Crystal & System & Theory & Remark & Standard Gibbs energy change at 25 °C [kJ/mol] \\
\hline
the aqueous conversion of [In(OH)(H2O)5]²⁺ (octahedral, singlet) to [In(OH)(H2O)6]²⁺ (pentagonal bipyramidal, singlet) & balanced by liquid water & PBE0-D3(BJ)/SMD//B3LYP-D4 with no outer waters & not checked against measurements & 20.2 \\
aqueous conversion of [Pb(C3H4N2)(OH)(H2O)2]⁺ (seesaw, singlet, ligand bound by 1 ring N, protonated at ring N) to [Pb(C3H3N2)(H2O)3]⁺ (seesaw, singlet, ligand bound by 1 ring N) & balanced by liquid water; ligand, in any protonation state: imidazole & ωB97M-V/SMD//B3LYP-D4 with no outer waters & not checked against measurements & 18.5 \\
aqueous conversion of [Fe(C6H4O2)(OH)(H2O)3] (distorted octahedral, sextet, ligand bound by 2 phenolic O) to [Fe(C6H4O2)(OH)(H2O)2] (trigonal bipyramidal, sextet, ligand bound by 2 phenolic O) & balanced by liquid water; ligand, in any protonation state: catecholate & r²SCAN-D4/SMD//B3LYP-D4 with no outer waters & not checked against measurements & 0.2 \\
aqueous conversion of [CoF5(H2O)]²⁻ (octahedral, singlet) to [CoF5]²⁻ (trigonal bipyramidal, quintet) & mass-balanced with liquid-phase water & ωB97M-V/SMD//B3LYP-D4 with 12 explicit outer waters and a learned potential's vibrations & not checked against measurements; unsure by about 10 kJ/mol; a species may have a lower form & 10.0 \\